BLYP run on double perovskite Ba2CoReO6 (remark: not the ground state) finished: largest spin moment on one atom = 2.227 μB
DFT-PBEsol run on Ti3Pd2 (P4/mmm, #123), (101)-oriented surface, 5.6 Å thin film finished: work function = 4.1 eV
TM run on Ag2CdSiS3Te (Cm, #8), (010)-oriented surface, 15.7 Å thin film finished: ionization potential = 5.7 eV
DFT-PBEsol run on Sc4Ag2InAl (R-3m) finished: bulk modulus = 85 GPa